{"compound": "solid Cr(C8H11)2 (C8H11 has SMILES CC1(C)C=C[CH-]C=C1)", "system": "molecular crystal, space group P212121, 4 formula units per primitive cell", "method": "rev-vdW-DF2", "remark": "this method missed its lab check on differences between like compounds; this functional's sublimation energies depend on the pseudopotentials", "E_sub (no ZPE or thermal corrections) [kJ mol⁻¹]": 95.3, "ΔH_sub(298 K) estimated as ΔE_static − 2RT [kJ mol⁻¹]": 90.3, "negative of the intermolecular contribution to the lattice energy (−U_inter) [kJ mol⁻¹]": 96.7, "molecular relaxation energy (gas-phase minimum minus isolated molecule at its crystal geometry) [kJ mol⁻¹]": -1.5}
{"compound": "sublimation Fe2(ptac)4(OEt)2(s) → Fe2(ptac)4(OEt)2(g)", "system": "molecular crystal, space group P-1, 1 formula unit per primitive cell", "method": "r²SCAN-D4//rev-vdW-DF2", "remark": "the same calculation in rev-vdW-DF2 missed its lab check on differences between like compounds", "E_sub (no ZPE or thermal corrections) [kJ mol⁻¹]": 159.8, "ΔH_sub(298 K) estimated as ΔE_static − 2RT [kJ mol⁻¹]": 154.8, "D4 contribution to ΔE_sub (static) [kJ mol⁻¹]": 109.3}